Calculated properties

Within HSE06, PbHfO3 (C2/m) is found to have a shortest nearest-neighbor distance of 2.042 Å. La5YSb6 (C2/m) was studied in r2SCAN, where its shortest nearest-neighbor distance equals 3.185 Å. Within HSE06, HgZn2Te3 (mercury zinc telluride) (Cc, no. 9) is found to have a shortest nearest-neighbor distance of 2.656 Å. Within r2SCAN, Au5Cu4Ga2 (C2/m) is found to have a shortest nearest-neighbor distance of 2.621 Å. SnCuSbSe3 (P21/m, no. 11) was studied in PBEsol, where its shortest nearest-neighbor distance equals 2.489 Å. Within PBEsol, intermetallic MnNi3Ga (C2/c, no. 15) is found to have a shortest nearest-neighbor distance of 2.450 Å. Within r2SCAN, Hf3Se4 (hafnium selenide) (C2/m, no. 12) is found to have a shortest nearest-neighbor distance of 2.644 Å. Within r2SCAN, Mg2V3O8 (magnesium vanadium oxide) (C2/m, no. 12) is found to have a shortest nearest-neighbor distance of 1.822 Å. intermetallic Ca3Ni2Ga3 (C2/m, no. 12) was studied in r2SCAN, where its shortest nearest-neighbor distance equals 2.352 Å. Sr6N2OF3 (C2/m, no. 12) was studied in PBEsol, where its shortest nearest-neighbor distance equals 2.538 Å. SrLaAgSe3 (strontium lanthanum silver selenide) (P21/m, no. 11) was studied in HSE06, where its shortest nearest-neighbor distance equals 2.638 Å. Within r2SCAN, MnBaAs2O8 (C2/m, no. 12) (remark: not the ground state) is found to have a shortest nearest-neighbor distance of 1.661 Å. intermetallic Fe2IrRh6 (C2/m, no. 12) was studied in PBEsol, where its shortest nearest-neighbor distance equals 2.588 Å. intermetallic FePd3Au (C2/c, no. 15) was studied in PBEsol, where its shortest nearest-neighbor distance equals 2.695 Å. ScIn4N5 (scandium indium nitride) (Cm, no. 8) was studied in HSE06, where its shortest nearest-neighbor distance equals 2.094 Å. Within HSE06, Pb5SSe3Te (Cm, no. 8) is found to have a shortest nearest-neighbor distance of 2.988 Å.